{"compound": "Mn2CoGe", "space_group": "F-43m", "method": "DFT-PBEsol", "remark": "doubtful", "C12 [GPa]": 190.3, "C44 [GPa]": 145.1, "largest atomic spin magnetic moment [Bohr magnetons]": 2.651, "ν_H": 0.320, "polycrystalline P-wave velocity [km s⁻¹]": 6.176, "S-wave velocity of the polycrystalline material [km s⁻¹]": 3.179}
{"compound": "ZrRuCoGe", "space_group": "F-43m", "method": "DFT-r2SCAN", "C12 [GPa]": 159.8, "C44 [GPa]": 74.34, "largest atomic spin magnetic moment [Bohr magnetons]": 1.166, "ν_H": 0.354, "polycrystalline P-wave velocity [km s⁻¹]": 5.465, "S-wave velocity of the polycrystalline material [km s⁻¹]": 2.598}
{"compound": "TiCu2Al", "space_group": "P4/mmm", "method": "DFT-r2SCAN", "remark": "doubtful", "C12 [GPa]": 90.33}
{"compound": "NbMn2Ga", "space_group": "Fm-3m", "method": "DFT-PBEsol", "C12 [GPa]": 170.5, "C44 [GPa]": 127.8, "largest atomic spin magnetic moment [Bohr magnetons]": 1.172, "ν_H": 0.301, "polycrystalline P-wave velocity [km s⁻¹]": 6.312, "S-wave velocity of the polycrystalline material [km s⁻¹]": 3.370}
{"compound": "HfZrOsCo", "space_group": "F-43m", "method": "DFT-PBEsol", "C12 [GPa]": 139.5, "C44 [GPa]": 78.02, "largest atomic spin magnetic moment [Bohr magnetons]": 1.032, "ν_H": 0.320, "polycrystalline P-wave velocity [km s⁻¹]": 4.756, "S-wave velocity of the polycrystalline material [km s⁻¹]": 2.446}
{"compound": "Fe2Ga", "space_group": "P-3m1", "method": "DFT-r2SCAN", "C12 [GPa]": 111.1, "C13 [GPa]": 71.46, "C33 [GPa]": 320.1, "C44 [GPa]": 68.18, "largest atomic spin magnetic moment [Bohr magnetons]": 2.641, "ν_H": 0.309}
{"compound": "Rh2MnIn", "space_group": "P4/mmm", "method": "DFT-PBEsol", "C12 [GPa]": 148.4, "C13 [GPa]": 150.2, "C33 [GPa]": 260.9, "C44 [GPa]": 104.3, "largest atomic spin magnetic moment [Bohr magnetons]": 3.518, "ν_H": 0.308}
{"compound": "V2Fe", "space_group": "I4/mmm", "system": "fixed V2Ru cell", "method": "DFT-PBEsol", "C12 [GPa]": 114.5, "C13 [GPa]": 77.01, "C33 [GPa]": 250.3, "C44 [GPa]": 71.96, "largest atomic spin magnetic moment [Bohr magnetons]": 0.958, "ν_H": 0.289}